First-principles data

- SiGe [P2₁/m, no. 11], (010) facet, 7.8 Å film, hydrogen-capped: DFT-PBEsol E_vac − E_VBM 4.54 eV
- MnFe4 [Fmmm], (001) surface, 9.9 Å film: DFT-PBEsol average nearest-neighbour interatomic distance 2.402 angstrom, film thickness t from the outermost nuclear positions 7.858 angstrom, minimum nearest-neighbour distance 2.402 angstrom
- PtPd6Cu [Fm-3m]: DFT-HSE06 average DOS within approximately ±0.4 eV of the Fermi level 0.880 states/eV per atom
- Mn2Fe [C2/c], (001) surface, 9.8 Å film: DFT-PBEsol workfunction 5.08 eV
- Li2IrBr4Cl2 [P-1]: r2SCAN+D3(BJ) average volume per atom 22.8 Å³ per atom
- Sc4HfTiO10 [Cm], Hg substituting for Sc (site 1 of 4), 1 in 12: DFT-HSE06 substitution energy 11.21 eV
- MnAlSi [Pnma, no. 62], neutral Si vacancy defect (Vac(Si)), 24-atom cell, from the pure elements: DFT-PBEsol formation enthalpy 3.34 eV
- Rh₃Pd [I4/mmm, no. 139], (100) facet, 7.6 Å film: DFT (LDA) calculated band-gap energy 0.00 eV